Computed values

Task: estimate the ωB97X-D3(BJ) result for gaseous IrCl3⁻ (doublet, anion of: iridium trichloride) (remark: a ground state's spin is unsure).
Answer: net Hirshfeld charge on the Ir atom 0.01 e, minimum Hirshfeld charge on a single Cl atom -0.35 e, maximum Cl partial atomic charge (Hirshfeld) -0.31 e, unpaired spin population on iridium from Hirshfeld analysis 0.84, lowest spin population on an individual chlorine atom from Hirshfeld analysis -0.01 and maximum Hirshfeld net spin (α − β) at any one chlorine centre 0.08

Q: What does r²SCAN give for an O atom (bonded to 1 In and 3 Zn; 3.98 Å from the defect) at an O vacancy (charge 0; the missing O was bonded to 2 In and 2 Zn; nearest metals In at 1.4 Å, Zn at 2.1 Å, In at 2.7 Å, Zn at 3.2 Å and Zn at 3.3 Å) in amorphous In-Zn-O with In:Zn = 1:3 (remark: not checked against measurements; a learned potential made the glass; includes a lasting rearrangement of the glass; with the core hole its sign may differ)?
A: The initial-state O 1s core-level shift (CLS) from the mean O binding energy in the defect-free film is 0.15 eV and the O 1s BE shift (initial state only, same atom, defective minus pristine) is 0.12 eV.

Q: What does LDA on r2SCAN+rVV10 geometries give for a free-standing (011) film of 8 cation layers cut from polar orthorhombic (Pca21) Hf0.5Zr0.5O2 (polar axis c, Hf and Zr in alternate planes, with 1 × (O replaced by N on the positive face and O replaced by F on the negative face) per 37 Å² cell) (remark: not checked against measurements; rough, as the bare film leaves this phase)?
A: The energy change from the bare film (per pair of charges put on the faces, taking up HF and NH3 and giving off H2O, negative if favorable) is 1.693 eV.

Task: estimate the transition-state theory on rev-vdW-DF2//r2SCAN+rVV10 result for the reaction O-[C3H9Si]* + Ru(EtCp)(NC4H4) → O-Ru(NC4H4)* + [C3H9Si]EtCp (Ru(EtCp)(NC4H4) = (ethylcyclopentadienyl)(pyrrolyl)ruthenium) at a full inhibitor layer of (dimethylamino)trimethylsilane (bound by SiMe3(NMe2) + H* → SiC3H9* + C2H7N; 0.7 per nm²) on methylated a-SiO2 (SiOCH model) with 2.8 Si-CH3 and 1.4 OH per nm² (1.45 nm² slab cell, gas phase at 10 Pa) (remark: not checked against measurements; a higher saddle may lie on the way; from a constrained structure, not a true saddle; one patch of a glass that a learned potential made; the slab may have a lower form; with estimated vibrations).
Answer: common logarithm of the forward reaction rate coefficient (per second, from the adsorbed state) at 250 °C -31.0

Task: estimate the B2GP-PLYP-D3(BJ)//ωB97X-D3(BJ) result for the dipolar dissociation (DD) channel e⁻ + Mg(NCO)2 → [NCO]⁻ + [Mg(NCO)]⁺ + e⁻ (gas phase) (remark: not checked against measurements).
Answer: thermodynamic threshold (T = 0 K) 9.05 eV

Q: What does r2SCAN+rVV10 give for imidazole adsorbed on TiN(111), with a full layer of NH in the places of the next N (coverage 1.08 per nm², intact) (remark: an idealized termination)?
A: The adsorption-induced deformation energy of the surface is 0.09 eV, the ΔE_def of the adsorbate is 0.02 eV, the adsorbate-surface interaction energy relative to the deformed fragments is -0.56 eV and the nonlocal dispersion contribution to the adsorption energy is -0.24 eV.

Q: What does ωB97M-V//ωB97X-D3(BJ) give for the gas-phase fragmentation [Ta(NH2)3]⁺ → [Ta(NH2)2]⁺ + NH2 (remark: not checked against measurements; a ground state's spin is unsure)?
A: The D(0 K) is 5.12 eV.

Q: What does B3LYP-D4/C-PCM give for the intermediate in the aqueous cleavage of the Si-O bond of SiH2(OH)-OSiH3 (a cluster model of hydrogen silsesquioxane) by HF2⁻ (3 further explicit waters, etchant at 1 mol/L, associative path; at this point: adduct)?
A: The distance between the central Si and the leaving O is 1.794 Å, the Si–F bond distance (new bond) is 1.769 Å and the new bond–leaving group bond angle is 179 deg.

Task: estimate the rev-vdW-DF2 result for an ordered monolayer of the thiol C8H18S (R-SH → RS* + ½ H2, R = octyl) on bare (111)-oriented gold surface (5.49 molecules/nm², 2 per cell) (remark: this kind of calculation missed its lab check; without the metal adatoms that real thiolates bind; such tilts were far too large; without the herringbone reconstruction).
Answer: mean chain tilt from the substrate normal 24.5 deg

Task: estimate the transition-state theory on ωB97M-V//r2SCAN+rVV10 result for the reaction O-H* + O-HfI3* → (O)2HfI2* + HI (later ligand exchange; following O-H* + HfI4 → O-HfI3* + HI; the grafted Hf is bonded to two O and one OH of the surface) on hydroxylated monoclinic HfO2(-111), with 2.3 terminal OH and 2.3 bridging OH per nm² (1.31 nm² cell) (remark: r2SCAN+rVV10 missed its lab check on barriers; the products lie above the transition state).
Answer: log10(k/s⁻¹) at 100 °C -4.2, log10(k/s⁻¹) at 200 °C -0.5, log10(k/s⁻¹) at 300 °C 1.9 and log10(k/s⁻¹) at 400 °C 3.6

Task: estimate the r2SCAN + transition-state theory result for amorphous indium zinc oxide (In:Zn = 2:1 in atomic ratio) with interstitial hydrogen (realization no. 4 of the 168-atom cell) (remark: a learned potential made the glass; the activation energy is too high, to judge by measurements).
Answer: common logarithm of the defect's diffusion coefficient in cm² s⁻¹, charge state +1, 100 °C -20.2, common logarithm of the defect's diffusion coefficient in cm² s⁻¹, charge state +1, 200 °C -16.1, common logarithm of the defect's diffusion coefficient in cm² s⁻¹, charge state +1, 300 °C -13.5 and common logarithm of the defect's diffusion coefficient in cm² s⁻¹, charge state +1, 400 °C -11.7

Task: estimate the r²SCAN result for wurtzite AlN with In on 16.7% of the cation sites ((0001) film at -2% biaxial strain, one quasi-random Al40In8N48 cell) (remark: not checked against measurements).
Answer: piezoelectrically stiffened longitudinal sound velocity along the c axis 9.95 km s⁻¹

Task: estimate the transition-state theory on PBE0-D3(BJ) on r2SCAN+rVV10 geometries result for one NO molecule in hydrogenated amorphous silicon carbide (SiC:H) with 42% H (modelled as Si40C44H60) (remark: not checked against measurements; the glass is a bond-switching model; the search can miss sites where the gas takes an electron or reacts; for the intact gas, which may also react with the glass; uncertain by an order of magnitude or more; a real film may be far more permeable; in some cells the gas is partly an ion, which semilocal DFT favours, or the barrier is only a lower bound for its path, or a lower path may be missing, or what the saddle joins is unconfirmed, or the top is approximate, as no saddle converged).
Answer: median log10 gas permeability over 5 cells (mol·m⁻¹·s⁻¹·Pa⁻¹, dilute limit, 25 °C) -40.2, median log10 gas permeability over 5 cells (mol·m⁻¹·s⁻¹·Pa⁻¹, dilute limit, 200 °C) -31.2 and median log10 gas permeability over 5 cells (mol·m⁻¹·s⁻¹·Pa⁻¹, dilute limit, 400 °C) -26.6

Q: What does ωB97M-V/SMD//B3LYP-D4 give for the first transition state in the aqueous cleavage of the Si-O bond of Si(OH)3-OSi(OH)3 (a cluster model of SiO2) by HF2⁻ with NH4⁺ (3 further explicit waters, etchant at 1 mol/L, its parts already together, associative path; at this point: Si-F forms)?
A: The Si-O WBO (bond to leaving group) is 0.65, the IAO partial charge of the central Si is 1.92 e, the IAO charge on the leaving O is -1.03 e and the forming-bond Si–F Wiberg index is 0.21.

Task: estimate the optB88-vdW//rev-vdW-DF2 result for the reaction Al(CH3CH(CH2)CH3)2(Cp)* → Al(CH3CH(CH2)CH3)2* + (Cp)* on Al-terminated γ-TiAl(110) (remark: the same calculation in rev-vdW-DF2 missed its lab check; no saddle was found on the path).
Answer: peak energy of the proposed reaction pathway with respect to the adsorbed reactant 0.00 eV and maximum energy along the proposed reaction path, relative to the gas-phase reactant -0.97 eV

Task: estimate the PBEsol on HSE06 geometries result for germanium at a substitutional site paired with nitrogen at a substitutional site in diamond cubic elemental silicon (charge 0, spin 1/2, about C3v symmetry, nucleus: Si with 4 Si at 2.35 to 2.36 Å, 7.8 Å from the atom with the most spin, mean of 3 alike) (remark: sensitive to the k-mesh; rough, as it's sensitive to the k-mesh; the isotropic part lacks core polarization).
Answer: Fermi-contact hyperfine coupling a for silicon-29 -7.82 MHz and b(²⁹Si) (A∥ = a + 2b) -0.37 MHz